{"formula": "a bilayer of GaSe-type Ga2SSe (S-Ga-Ga-Se from the bottom) on GaSe-type Ga2SSe (Se-Ga-Ga-S from the bottom) in AbbA AccA stacking", "case": "sites lettered from the bottom, anions in capitals", "xc": "DFT-LDA", "remark": "not checked against measurements", "stacking energy relative to AbbA BaaB [meV per unit cell]": 56.63, "vertical separation between the closest atomic planes of neighboring layers [Å]": 3.732}
{"formula": "a bilayer of GaSe-type In2SSe (S-In-In-Se from the bottom) midway between AbbA BaaB and AbbA CbbC stacking", "case": "sites lettered from the bottom, anions in capitals", "xc": "DFT-LDA", "remark": "not checked against measurements", "stacking energy relative to AbbA BaaB [meV per unit cell]": 17.49, "vertical separation between the closest atomic planes of neighboring layers [Å]": 3.005, "ΔV (top vacuum − bottom vacuum) [mV]": 356.4}
{"formula": "a bilayer of GaSe-type GaInSe2 (Se-Ga-In-Se from the bottom) in AbbA CbbC stacking", "case": "sites lettered from the bottom, anions in capitals", "xc": "rev-vdW-DF2", "remark": "not checked against measurements; sensitive to the choice of valence shells", "stacking energy relative to AbbA BaaB [meV per unit cell]": -5.30, "vertical separation between the closest atomic planes of neighboring layers [Å]": 3.064}
{"formula": "bilayer of GaSe-type GaInTe2 (Te-Ga-In-Te from the bottom) in AbbA AccA stacking", "case": "anion positions in capital letters, lowest atomic plane first", "xc": "optB86b-vdW", "remark": "not checked against measurements; sensitive to the choice of valence shells", "stacking energy relative to AbbA BaaB [meV per unit cell]": 96.47, "vertical separation between the closest atomic planes of neighboring layers [Å]": 4.156}
{"formula": "antiparallel bilayer of GaSe-type AlTe midway between AbbA BaaB and AbbA CbbC stacking", "case": "anion positions in capital letters, lowest atomic plane first", "xc": "rev-vdW-DF2", "remark": "not checked against measurements; sensitive to the choice of valence shells", "stacking energy relative to AbbA BaaB [meV per unit cell]": 17.63, "vertical separation between the closest atomic planes of neighboring layers [Å]": 3.618}